Calculated properties

crystal, system, method, remark, result
decomposition of surface-bound Al(CH3)2F to surface-bound Al(CH3)F and CH3 on aluminum-terminated Ni2Al3(10-11), -, RPBE//rev-vdW-DF2, this method puts whole depositions too far uphill, reaction energy (each species adsorbed separately) -0.23 eV
reaction AlH(CH3)2Cl* → AlH(CH3)Cl* + CH3* on Al/Cu-terminated θ-CuAl2(101), -, RPBE//rev-vdW-DF2, this method puts whole depositions too far uphill; a bond is so stretched that an adsorbate may be little more than its pieces, reaction energy (each species adsorbed separately) -0.01 eV
the reaction Rh(acac)(CO)* → Rh(CO)* + acac* on Rh(100), acac: acetylacetonate, RPBE//rev-vdW-DF2, this method puts whole depositions too far uphill, reaction energy (each species adsorbed separately) 0.32 eV
(110) surface of silicon with one H atop every top-layer Si atom, "etch step OH(g) → OH (on the site's own Si and its neighbour Si), with the surface's Si-Si parted (the first reaction of OH• near the Si-Si back bond of (*Si)(*SiH)2Si(OH)), 1.25 nm² cell", RPBE//r2SCAN+rVV10, not checked against measurements, reaction energy (from the separated reactants to the product) -1.55 eV
"I-loss step SiI2CH3* → SiICH3* + I* on the ScSi(010) slab (Sc/Si-terminated, bulk cell edges c < a < b)", -, optB88-vdW//rev-vdW-DF2, not checked against measurements, reaction energy (each species adsorbed separately) 0.73 eV
amorphous InGaZnO4, "reaction Ga-O + HBr → Ga-Br + H-O of one molecule with one Ga-O bond, at one 2 Å bond picked for a low transition state, with the attacked Ga bonded to 5 O, and the leaving O to 2 Ga and 2 In at angles of 93°, 100° and 121° to the bond", PBE0-D3(BJ) on r2SCAN+rVV10 geometries, the same calculation in r2SCAN+rVV10 missed its lab check on reaction energies; a learned potential made the glass; other bonds change too; the search is unsure in glasses with a metal; the molecule falls apart with no barrier; the attacked bond doesn't fully break; includes a lasting rearrangement of the glass, "reaction energy (from the free gas and the empty glass, negative if favourable) -0.80 eV"
reaction Hf(CH3O)(MeCp)* → Hf(MeCp)* + CH3O* on Si-terminated HfSi(210) (axes b < c < a), -, r2SCAN+rVV10//rev-vdW-DF2, this method puts whole depositions too far uphill, reaction energy (each species adsorbed separately) 1.22 eV
"CH3O* → CH3* + O* on D0₂₃-ZrAl3(110), Al-terminated", -, RPBE//rev-vdW-DF2, not checked against measurements, reaction energy (each species adsorbed separately) -0.88 eV
SiH2I2* → SiH2I* + I* on Ru/Si-terminated CsCl-type RuSi(110) with 7.2 Cl/nm² preadsorbed, 0.97 nm² cell, RPBE//rev-vdW-DF2, "not checked against measurements; the layer rearranges into a higher form than its reference, and a lower one may exist; an adsorbed state may be short-lived; the surface itself rearranges", reaction energy (each species adsorbed separately) 0.04 eV
"zb-ZnS(110), bare", "etch step (*F)(*S)(*SH)ZnF → the surface without it + ZnF2(g) (ZnF2 leaving; once the site has reacted with 2 HF), 1.22 nm² cell", rev-vdW-DF2//r2SCAN+rVV10, not checked against measurements, reaction energy (to the separated products) 1.23 eV
amorphous phase of SrTiO3, "reaction Sr-O + HCl → Sr-Cl + H-O of one molecule with one Sr-O bond, at one 2.5 Å bond picked as typical, with the attacked Sr bonded to 8 O, and the leaving O to 1 Ti and 3 Sr at angles of 94°, 106° and 114° to the bond", r2SCAN+rVV10, this method missed its lab check on reaction energies; a learned potential made the glass; other bonds change too; the search is unsure in glasses with a metal; the molecule falls apart with no barrier; the attacked bond doesn't fully break, "reaction energy (from the free gas and the empty glass, negative if favourable) -0.47 eV"
amorphous phase of HfSiO4, "reaction Si-O + H2S → Si-SH + H-O of one molecule with one Si-O bond, at one 1.61 Å bond picked for a low transition state and for a low product, with the attacked Si bonded to 4 O, and the leaving O to 1 Si and 1 Hf at an angle of 137° to the bond", r2SCAN+rVV10, this method missed its lab check on reaction energies; a learned potential made the glass; other bonds change too; the search is unsure in glasses with a metal; the attacked bond doesn't fully break, "reaction energy (from the free gas and the empty glass, negative if favourable) -0.19 eV"
(101) surface of α-cristobalite SiO2 with 4.9 Q³ silanols per nm², "reaction O-Al(iBu)2* + H2O → O-Al(iBu)(OH)* + isobutane (co-reactant's ligand exchange; following O-H* + Al(iBu)3 → O-Al(iBu)2* + isobutane; the grafted Al is bonded to one O and one OH of the surface), 1.63 nm² cell", RPBE//r2SCAN+rVV10, not checked against measurements, "reaction energy (from the separated reactants to the separated products) -1.36 eV; reaction energy (from the separated reactants to the separated products, at the best site found) -2.03 eV; reaction energy (from the separated reactants to the adsorbed products, before desorption) -1.11 eV; desorption energy of the gaseous product -0.25 eV"
reaction Cu(hfac)(vtms)* → Cu(hfac)* + vtms* on Cu(111), "hfac: hexafluoroacetylacetonate, vtms: vinyltrimethylsilane, SiC5H12", r2SCAN+rVV10//rev-vdW-DF2, this method puts whole depositions too far uphill, reaction energy (each species adsorbed separately) 0.34 eV
F-terminated wurtzite ZnO(10-10) with 11.9 F/nm², "ligand transfer F* + CF3COOH → CF3COO* + HF, which hands CF3COO to a top Zn atom (originally bonded to 4 F and 1 O), 1.34 nm² cell", ωB97M-V//r2SCAN+rVV10, "not checked against measurements; the product has a lower form; the surface is metastable, as it has a lower form", reaction energy (from the separated reactants to the separated products) -0.06 eV; desorption energy of the gaseous product 0.50 eV
the reaction CCCH2CH2C(O)O* → CCCH2CH2CO* + O* on Ir(100), -, rev-vdW-DF2, not checked against measurements, reaction energy (each species adsorbed separately) -0.26 eV
elementary step cyclo[CH2CH2CH2CHCH]_ads → cyclo[CH2CH2CHCHCH]_ads + H_ads at the Al-terminated NiAl(100) surface, -, RPBE//rev-vdW-DF2, not checked against measurements, reaction energy (each species adsorbed separately) -0.14 eV
"Al(C2H5)2* + CuI* → Al(C2H5)2I* + Cu* reaction on η2-phase CuAl(001) (Al/Cu-terminated, b < c < a)", -, rev-vdW-DF2, this method puts whole depositions too far uphill, reaction energy (each species adsorbed separately) 0.25 eV
hydroxylated m-HfO2(-111) with 2.3 terminal and 2.3 bridging OH per nm², "reaction O-H* + O-SiH2(NEt2)* → (O)2SiH2* + HNEt2 (later ligand exchange; following O-H* + SiH2(NEt2)2 → O-SiH2(NEt2)* + HNEt2; the grafted Si is bonded to one O of the surface), 1.31 nm² cell", r2SCAN+rVV10, not checked against measurements; other bonds change too, "reaction energy (to the separated products) 1.29 eV; reaction energy (to the adsorbed products, before desorption) 0.51 eV; desorption energy of the gaseous product 0.78 eV"
reaction Al(EtCp)Cl2* → Al(EtCp)Cl* + Cl* on Al/Ru-terminated RuAl(110), -, r2SCAN+rVV10//rev-vdW-DF2, "this method puts whole depositions too far uphill; an adsorbate's ring lies on the surface, and has nearly left its metal; the slab's lower magnetic state isn't used", reaction energy (each species adsorbed separately) 0.22 eV
elementary step Ni(CO)4* → Ni(CO)3* + CO* over the Si termination of NiSi2(111) in the presence of preadsorbed nickel (15.6 atoms/nm²), 1.15 nm² cell, rev-vdW-DF2, this method puts whole depositions too far uphill; an adsorbed state may be short-lived; it may split as it lands, reaction energy (each species adsorbed separately) -2.75 eV
the reaction NH3* + Br* → NH2* + HBr* on Si-terminated Mo5Si3(110), -, RPBE//rev-vdW-DF2, not checked against measurements, reaction energy (each species adsorbed separately) 1.07 eV
hydroxylated α-Al2O3(0001) surface (15.3 bridging OH nm⁻²), "reaction O-H* + (O)2AlMe* → (O)3Al* + CH4 (later ligand exchange; following O-H* + AlMe3 → O-AlMe2* + CH4 and then O-H* + O-AlMe2* → (O)2AlMe* + CH4; the grafted Al is bonded to two O and one OH of the surface), 1.37 nm² cell", HSE06-D3(BJ)//r2SCAN+rVV10, not checked against measurements, "reaction energy (to the separated products) 0.11 eV; reaction energy (to the separated products, at the best site found) -0.06 eV; reaction energy (to the adsorbed products, before desorption) -0.06 eV; desorption energy of the gaseous product 0.17 eV"
"Ge(111), with one H on each top Ge atom", "etch step (*Ge)SiF3 → *GeF + SiF2(g) (SiF2 leaving), 1.25 nm² cell", HSE06-D3(BJ)//r2SCAN+rVV10, r2SCAN+rVV10 missed its lab check on desorption, reaction energy (to the separated products) 3.11 eV; desorption energy of the gaseous product 0.41 eV
reaction Co(CH3C(O)CHC(CH2)O)(acac)2* → Co(acac)2* + CH3C(O)CHC(CH2)O* on Al/Co-terminated CoAl(110), acac: acetylacetonate, optB88-vdW//rev-vdW-DF2, "this method puts whole depositions too far uphill; close to its periodic image, so may depend on the cell's size; the program warned about an electronic state", reaction energy (each species adsorbed separately) -1.00 eV
reaction CH3* → CH2* + H* on Si-terminated IrSi(011) (axes b < a < c) precovered with 8.9 CH3 per nm², 1.57 nm² cell, r2SCAN+rVV10//rev-vdW-DF2, not checked against measurements; the layer has a lower arrangement that the search missed, reaction energy (each species adsorbed separately) -0.60 eV
*(CH3)3CNH2 → *CH3C(CH2)(CH3)NH2 + *H over Pt(111), -, RPBE//rev-vdW-DF2, not checked against measurements, reaction energy (each species adsorbed separately) 0.23 eV
reaction Hf(N(CH3)2)Cp(NH)* + H* → HfCp(NH)* + HN(CH3)2* on Hf/N-terminated HfN(100), -, r2SCAN+rVV10//rev-vdW-DF2, this method puts whole depositions too far uphill, reaction energy (each species adsorbed separately) 1.43 eV
F loss from TaF5* to give TaF4* and F* on the Al-terminated (110) facet of Al3Ta already carrying 2.9 I adatoms per nm², 1.4 nm² cell, RPBE//rev-vdW-DF2, this method puts whole depositions too far uphill; an adsorbed state may be short-lived, reaction energy (each species adsorbed separately) -0.27 eV
bare AlAs(110), "reaction GaCl3(g) → GaCl2* + Cl* (dissociative adsorption; GaCl2 goes to the As atom and Cl to the Al atom) at two bonded surface atoms (bare Al and bare As), 1.36 nm² cell", HSE06-D3(BJ)//r2SCAN+rVV10, not checked against measurements; other bonds change too, reaction energy (from the separated reactants to the product) -2.49 eV
amorphous phase of TiSi2O6, "reaction Si-O + H2O → Si-OH + H-O of one molecule with one Si-O bond, at one 1.61 Å bond picked as typical, with the attacked Si bonded to 4 O, and the leaving O to 2 Si at an angle of 155° to the bond", r2SCAN on r2SCAN+rVV10 geometries, the same calculation in r2SCAN+rVV10 missed its lab check on reaction energies; a learned potential made the glass; other bonds change too; the search is unsure in glasses with a metal, "reaction energy (from the free gas and the empty glass, negative if favourable) 0.01 eV"
reaction SiHC(CH3)(NCH3)2* → Me-amd* + SiH* on Co(0001), "Me-amd: N,N'-dimethylacetamidinate", r2SCAN+rVV10//rev-vdW-DF2, not checked against measurements; its magnetic state may differ from rev-vdW-DF2's, reaction energy (each species adsorbed separately) -1.63 eV